Calculated properties

crystal, symmetry, case, theory, remark, result
K2B6H6, Fm-3m, holes, HSE06 + SOC, "The holes are so heavy that they may hop rather than move in bands, which the calculation assumes", 600 K Seebeck coefficient when doped to 1e+18 carriers per cubic centimeter 860 μV/K; 600 K Seebeck coefficient when doped to 1e+19 carriers per cubic centimeter 662 μV/K; 600 K Seebeck coefficient when doped to 1e+20 carriers per cubic centimeter 463 μV/K; 600 K Seebeck coefficient when doped to 1e+21 carriers per cubic centimeter 264 μV/K
Pd2As, Cmc2_1, negative charge carriers (e⁻), HSE06 + SOC, -, 600 K Seebeck coefficient when doped to 1e+18 carriers per cubic centimeter -4 μV/K; 600 K Seebeck coefficient when doped to 1e+19 carriers per cubic centimeter -4 μV/K; 600 K Seebeck coefficient when doped to 1e+20 carriers per cubic centimeter -4 μV/K; 600 K Seebeck coefficient when doped to 1e+21 carriers per cubic centimeter -3 μV/K
chalcopyrite copper aluminum diselenide, I-42d, negative charge carriers (e⁻), HSE06 + SOC, -, 600 K Seebeck coefficient when doped to 1e+18 carriers per cubic centimeter -352 μV/K; 600 K Seebeck coefficient when doped to 1e+19 carriers per cubic centimeter -169 μV/K; 600 K Seebeck coefficient when doped to 1e+20 carriers per cubic centimeter -56 μV/K
beta-Na2ThF6, -, holes, r2SCAN + SOC, "The holes are so heavy that they may hop rather than move in bands, which the calculation assumes", 600 K Seebeck coefficient when doped to 1e+18 carriers per cubic centimeter 827 μV/K; 600 K Seebeck coefficient when doped to 1e+19 carriers per cubic centimeter 629 μV/K; 600 K Seebeck coefficient when doped to 1e+20 carriers per cubic centimeter 430 μV/K; 600 K Seebeck coefficient when doped to 1e+21 carriers per cubic centimeter 232 μV/K
Sr2CaP4, Fdd2, holes, r2SCAN + SOC, "The undoped crystal's own electrons and holes change the coefficient by 10 μV/K or more up to 10¹⁸ per cm³ at 900 K, and the second set's often at heavier doping and lower temperature too. Those values hang on the gap, and on giving electrons and holes the same relaxation time. r2SCAN usually makes a gap too narrow. HSE06 gives these bands a gap of 1.50 eV", 600 K Seebeck coefficient when doped to 1e+18 carriers per cubic centimeter 735 μV/K; 600 K Seebeck coefficient when doped to 1e+19 carriers per cubic centimeter 536 μV/K; 600 K Seebeck coefficient when doped to 1e+20 carriers per cubic centimeter 338 μV/K; 600 K Seebeck coefficient when doped to 1e+21 carriers per cubic centimeter 144 μV/K
Sr3CaO4, Cmmm, holes, r2SCAN + SOC, -, 600 K Seebeck coefficient when doped to 1e+18 carriers per cubic centimeter 828 μV/K; 600 K Seebeck coefficient when doped to 1e+19 carriers per cubic centimeter 629 μV/K; 600 K Seebeck coefficient when doped to 1e+20 carriers per cubic centimeter 433 μV/K; 600 K Seebeck coefficient when doped to 1e+21 carriers per cubic centimeter 246 μV/K
LaAs2P3, P2_1/m, holes, HSE06 + SOC, -, 600 K Seebeck coefficient when doped to 1e+18 carriers per cubic centimeter 6 μV/K; 600 K Seebeck coefficient when doped to 1e+19 carriers per cubic centimeter 61 μV/K; 600 K Seebeck coefficient when doped to 1e+20 carriers per cubic centimeter 175 μV/K; 600 K Seebeck coefficient when doped to 1e+21 carriers per cubic centimeter 48 μV/K
Sr2LaTa3O11, Immm, electrons, HSE06 + SOC, -, 600 K Seebeck coefficient when doped to 1e+18 carriers per cubic centimeter -663 μV/K; 600 K Seebeck coefficient when doped to 1e+19 carriers per cubic centimeter -465 μV/K; 600 K Seebeck coefficient when doped to 1e+20 carriers per cubic centimeter -272 μV/K; 600 K Seebeck coefficient when doped to 1e+21 carriers per cubic centimeter -107 μV/K
Ca5SeS4, C2/m, holes, HSE06 + SOC, -, 600 K Seebeck coefficient when doped to 1e+18 carriers per cubic centimeter 592 μV/K; 600 K Seebeck coefficient when doped to 1e+19 carriers per cubic centimeter 396 μV/K; 600 K Seebeck coefficient when doped to 1e+20 carriers per cubic centimeter 216 μV/K; 600 K Seebeck coefficient when doped to 1e+21 carriers per cubic centimeter 89 μV/K
t-hafnium oxide, -, holes, r2SCAN + SOC, -, 600 K Seebeck coefficient when doped to 1e+18 carriers per cubic centimeter 874 μV/K; 600 K Seebeck coefficient when doped to 1e+19 carriers per cubic centimeter 676 μV/K; 600 K Seebeck coefficient when doped to 1e+20 carriers per cubic centimeter 478 μV/K; 600 K Seebeck coefficient when doped to 1e+21 carriers per cubic centimeter 282 μV/K
cubic hafnium pyrophosphate, Pa-3, holes, HSE06 + SOC, "The holes are so heavy that they may hop rather than move in bands, which the calculation assumes", 600 K Seebeck coefficient when doped to 1e+18 carriers per cubic centimeter 819 μV/K; 600 K Seebeck coefficient when doped to 1e+19 carriers per cubic centimeter 621 μV/K; 600 K Seebeck coefficient when doped to 1e+20 carriers per cubic centimeter 422 μV/K; 600 K Seebeck coefficient when doped to 1e+21 carriers per cubic centimeter 222 μV/K
calcium metaborate-I, -, negative charge carriers (e⁻), HSE06 + SOC, -, 600 K Seebeck coefficient when doped to 1e+18 carriers per cubic centimeter -504 μV/K; 600 K Seebeck coefficient when doped to 1e+19 carriers per cubic centimeter -308 μV/K; 600 K Seebeck coefficient when doped to 1e+20 carriers per cubic centimeter -132 μV/K
BaAgGaF6, P312, negative charge carriers (e⁻), HSE06 + SOC, -, 600 K Seebeck coefficient when doped to 1e+18 carriers per cubic centimeter -511 μV/K; 600 K Seebeck coefficient when doped to 1e+19 carriers per cubic centimeter -315 μV/K; 600 K Seebeck coefficient when doped to 1e+20 carriers per cubic centimeter -137 μV/K
AgBiO3, R-3, holes, r2SCAN + SOC, "The undoped crystal's own electrons and holes change the coefficient by 10 μV/K or more up to 10²¹ per cm³ at 300 K, up to 10²¹ at 600 K and up to 10²¹ at 900 K, and the second set's often at heavier doping and lower temperature too. Those values, of which some even have their sign reversed, hang on the overlap, and on giving electrons and holes the same relaxation time. r2SCAN can close a real gap. HSE06 gives these bands no gap", 600 K Seebeck coefficient when doped to 1e+18 carriers per cubic centimeter -43 μV/K; 600 K Seebeck coefficient when doped to 1e+19 carriers per cubic centimeter -43 μV/K; 600 K Seebeck coefficient when doped to 1e+20 carriers per cubic centimeter -41 μV/K; 600 K Seebeck coefficient when doped to 1e+21 carriers per cubic centimeter -8 μV/K
AgRhGeS4, Imma, holes, r2SCAN + SOC, "The undoped crystal's own electrons and holes change the coefficient by 10 μV/K or more up to 10¹⁹ per cm³ at 900 K, and the second set's often at heavier doping and lower temperature too. Those values hang on the gap, and on giving electrons and holes the same relaxation time. r2SCAN usually makes a gap too narrow. HSE06 gives these bands a gap of 1.52 eV", 600 K Seebeck coefficient when doped to 1e+18 carriers per cubic centimeter 700 μV/K; 600 K Seebeck coefficient when doped to 1e+19 carriers per cubic centimeter 503 μV/K; 600 K Seebeck coefficient when doped to 1e+20 carriers per cubic centimeter 311 μV/K; 600 K Seebeck coefficient when doped to 1e+21 carriers per cubic centimeter 154 μV/K
zinc perrhenate (ZnRe2O8), P-3m1, negative charge carriers (e⁻), r2SCAN + SOC, "The electrons are so heavy that they may hop rather than move in bands, which the calculation assumes", 600 K Seebeck coefficient when doped to 1e+18 carriers per cubic centimeter -817 μV/K; 600 K Seebeck coefficient when doped to 1e+19 carriers per cubic centimeter -618 μV/K; 600 K Seebeck coefficient when doped to 1e+20 carriers per cubic centimeter -420 μV/K; 600 K Seebeck coefficient when doped to 1e+21 carriers per cubic centimeter -222 μV/K
SrAu2SnS4, I222, negative charge carriers (e⁻), r2SCAN + SOC, -, 600 K Seebeck coefficient when doped to 1e+18 carriers per cubic centimeter -476 μV/K; 600 K Seebeck coefficient when doped to 1e+19 carriers per cubic centimeter -281 μV/K; 600 K Seebeck coefficient when doped to 1e+20 carriers per cubic centimeter -112 μV/K; 600 K Seebeck coefficient when doped to 1e+21 carriers per cubic centimeter -52 μV/K
BaMgO2, P4/nmm, holes, HSE06 + SOC, -, 600 K Seebeck coefficient when doped to 1e+18 carriers per cubic centimeter 830 μV/K; 600 K Seebeck coefficient when doped to 1e+19 carriers per cubic centimeter 631 μV/K; 600 K Seebeck coefficient when doped to 1e+20 carriers per cubic centimeter 433 μV/K; 600 K Seebeck coefficient when doped to 1e+21 carriers per cubic centimeter 234 μV/K
TiO2, Pnma, electrons, HSE06 + SOC, -, 600 K Seebeck coefficient when doped to 1e+18 carriers per cubic centimeter -760 μV/K; 600 K Seebeck coefficient when doped to 1e+19 carriers per cubic centimeter -561 μV/K; 600 K Seebeck coefficient when doped to 1e+20 carriers per cubic centimeter -363 μV/K; 600 K Seebeck coefficient when doped to 1e+21 carriers per cubic centimeter -170 μV/K
Sr2AuAs, Fm-3m, electrons, r2SCAN + SOC, "The undoped crystal's own electrons and holes change the coefficient by 10 μV/K or more up to 10¹⁸ per cm³ at 600 K and up to 10¹⁹ at 900 K, and the second set's often at heavier doping and lower temperature too. Those values hang on the gap, and on giving electrons and holes the same relaxation time. r2SCAN usually makes a gap too narrow. HSE06 gives these bands a gap of 0.72 eV", 600 K Seebeck coefficient when doped to 1e+18 carriers per cubic centimeter -600 μV/K; 600 K Seebeck coefficient when doped to 1e+19 carriers per cubic centimeter -421 μV/K; 600 K Seebeck coefficient when doped to 1e+20 carriers per cubic centimeter -233 μV/K; 600 K Seebeck coefficient when doped to 1e+21 carriers per cubic centimeter -92 μV/K
orthorhombic barium disilicide, Pnma, holes, r2SCAN + SOC, "The undoped crystal's own electrons and holes change the coefficient by 10 μV/K or more up to 10¹⁸ per cm³ at 900 K, and the second set's often at heavier doping and lower temperature too. Those values hang on the gap, and on giving electrons and holes the same relaxation time. r2SCAN usually makes a gap too narrow. HSE06 gives these bands a gap of 1.28 eV", 600 K Seebeck coefficient when doped to 1e+18 carriers per cubic centimeter 614 μV/K; 600 K Seebeck coefficient when doped to 1e+19 carriers per cubic centimeter 417 μV/K; 600 K Seebeck coefficient when doped to 1e+20 carriers per cubic centimeter 231 μV/K; 600 K Seebeck coefficient when doped to 1e+21 carriers per cubic centimeter 87 μV/K
Li8CeO6, R-3, negative charge carriers (e⁻), HSE06 + SOC, "The electrons are so heavy that they may hop rather than move in bands, which the calculation assumes", 600 K Seebeck coefficient when doped to 1e+18 carriers per cubic centimeter -873 μV/K; 600 K Seebeck coefficient when doped to 1e+19 carriers per cubic centimeter -675 μV/K; 600 K Seebeck coefficient when doped to 1e+20 carriers per cubic centimeter -476 μV/K; 600 K Seebeck coefficient when doped to 1e+21 carriers per cubic centimeter -278 μV/K
Cu2BeSnTe4, I-4, holes, HSE06 + SOC, -, 600 K Seebeck coefficient when doped to 1e+18 carriers per cubic centimeter 501 μV/K; 600 K Seebeck coefficient when doped to 1e+19 carriers per cubic centimeter 330 μV/K; 600 K Seebeck coefficient when doped to 1e+20 carriers per cubic centimeter 160 μV/K; 600 K Seebeck coefficient when doped to 1e+21 carriers per cubic centimeter 59 μV/K
Bi2GeO5, C2/c, negative charge carriers (e⁻), HSE06 + SOC, -, 600 K Seebeck coefficient when doped to 1e+18 carriers per cubic centimeter -639 μV/K; 600 K Seebeck coefficient when doped to 1e+19 carriers per cubic centimeter -441 μV/K; 600 K Seebeck coefficient when doped to 1e+20 carriers per cubic centimeter -246 μV/K; 600 K Seebeck coefficient when doped to 1e+21 carriers per cubic centimeter -66 μV/K